r2SCAN meta-GGA run on La12BiCuMg5Pt5O36 in P-1 finished: crystallographic density D_x = 7.86 g cm⁻³, energy above the convex hull of competing phases = 27 meV/atom, E_coh per atom = 5.87 eV/atom
r2SCAN meta-GGA run on PtHgCd in P-62m finished: ΔH_f = -0.2 eV/atom